[HSE06 hybrid DFT] BSi2P (I-42d), at 2 GPa: change in volume = -1.502 %
[r2SCAN+D3(BJ)] 2H-tungsten diselenide (P6_3/mmc), at 3 GPa: change in volume = -5.202 %
[r2SCAN meta-GGA] La4Sc (R-3m), at 1 GPa: change in volume = -3.587 %
[r2SCAN meta-GGA] In5NAs3Sb (R3m), at 2 GPa: change in volume = -3.150 %
[HSE06 hybrid DFT] ScInAl2O6 (P-3m1), at 4 GPa: change in volume = -1.806 %
[DFT (PBEsol)] wurtzite zinc selenide, at 1 GPa: change in volume = -1.449 %
[r2SCAN meta-GGA] LaAgMo2O8 (silver lanthanum molybdate) (I-4), at 10 GPa: change in volume = -9.332 %
[r2SCAN meta-GGA] Ca4Cu4SbAs3 (I4mm), at 20 GPa: change in volume = -17.78 %